Calculated properties

We ran rev-vdW-DF2 on the reaction Cu(P(CH3)3)(acac)* → Cu(acac)* + P(CH3)3* on Al-terminated θ-CuAl2(001) precovered with 1.6 acac per nm² (1.83 nm² cell, acac: acetylacetonate) (remark: this method missed its lab check on clean surfaces' barriers; the saddle has no imaginary mode on a rigid slab; the surface itself rearranges; any barrier to entering the layer is left out) and found that its transition-state energy relative to the gas-phase reactant is -2.97 eV.

When the reaction P-O + CH3OH → P-OCH3 + H-O of one molecule with one P-O bond in P2O5-SiO2 glass with an atomic ratio Si:P of 8:1 (model composition Si₃₂P₄O₇₄) (at one 1.59 Å bond picked for a low product, with the attacked P bonded to 4 O, and the leaving O to 2 P at an angle of 132° to the bond, with the molecule beside it, before it reacts) is calculated with r2SCAN+rVV10 (remark: the glass is a bond-switching model), the interatomic distance from the attacked P center to the leaving-group O is 1.59 angstrom, the interatomic distance from the attacked P center to the O of the reacting molecule is 3.64 angstrom, the O(molecule)–H(transferred) distance is 0.98 angstrom and the r(leaving O···transferred H) is 3.39 angstrom.

We ran harmonic transition-state theory on rev-vdW-DF2 on the decomposition of chemisorbed or physisorbed RuH(PF₃) to surface-bound Ru(PF₃) and H on Al/Ru-terminated RuAl(110) (remark: this method missed its lab check on barriers; the barrier may be far too high, as the path may not begin at the reactant's lowest pose) and found that its common logarithm of the rate constant of the back reaction in s⁻¹ per site, at 300 °C and unit coverages is 11.3.

When the first intermediate in the aqueous cleavage of the Si-N bond of Si(OH)3-NHSi(OH)3 (a cluster model of silicon nitride) by F⁻ with NH4⁺ (3 further explicit waters, etchant at 1 mol/L, its parts already together, associative path; at this point: adduct) is calculated with ωB97M-V/SMD//B3LYP-D4, the Wiberg bond order between the central Si and the leaving N is 0.72, the IAO partial charge of the central Si is 1.86 e, the IAO charge on the leaving N is -1.21 e and the Si-F Wiberg bond order (new bond) is 0.43.

We ran RPBE//rev-vdW-DF2 on the reaction Me-amd* + HCOOH* → HMe-amd* + HCOO* on Co(0001) (HMe-amd: N,N'-dimethylacetamidine, Me-amd: N,N'-dimethylacetamidinate) and found that its activation energy relative to the separately adsorbed reactants is 0.41 eV.

When an extra Al atom in amorphous As2Se3 (charge +3, Fermi level at mid-gap, mean over cells' lowest sites) is calculated with PBEsol on r2SCAN geometries (remark: not checked against measurements; a learned potential made the glass; the guest binds to a flaw of the glass in some cells), the solution energy relative to bulk Al is -0.28 eV and the dissolution energy with respect to a free Al atom is -4.09 eV.

When an O atom (bonded to 1 In, 1 Ga and 2 Zn; 2.60 Å from the defect) at interstitial H (charge +1; as a hydroxyl; nearest metals In at 2.4 Å, In at 2.4 Å, Ga at 2.4 Å, Zn at 2.6 Å and Zn at 3.2 Å) in amorphous indium gallium zinc oxide with an atomic ratio of In:Ga:Zn = 3:1:2 is calculated with r2SCAN (remark: such values missed their lab check; a learned potential made the glass), the C_Q(¹⁷O) is -4.33 MHz and the asymmetry parameter η of the electric field gradient tensor is 0.42.

When S-site Te at the (111) ISF in zinc sulfide (ZnS) (space group F4̄3m) (charge 0) is calculated with r2SCAN (remark: not checked against measurements), the E_seg at the site nearest the fault plane, negative for binding is -0.003 eV, the segregation energy at the lowest-energy site near the fault (negative = bound) is -0.005 eV and the Δγ per 1% of sites (dilute random solution estimate) is 0.2 mJ/m².